Computed values

low-density amorphous InGaZnO4 (5.53 g/cm³), O atom (neighbours Zn at 1.98 Å (which has 4 O), In at 2.06 Å (5 O), In at 2.07 Å (5 O), In at 2.48 Å (6 O); 2.63 Å from the defect) at an O vacancy holding one H (charge +1; as H on metal; the missing O was bonded to 3 In and 1 Ga; nearest metals Ga at 1.9 Å, In at 2.2 Å, In at 2.4 Å, In at 2.6 Å and Zn at 3.3 Å) / HSE06 ΔSCF on r²SCAN geometries (remark: not checked against measurements; a learned potential made the glass; includes a lasting rearrangement of the glass; without the cell's charged background, about 0.2 eV higher per unit of positive charge) / core-electron binding energy shift ΔCEBE of O 1s from the O mean in the defect-free film -0.05 eV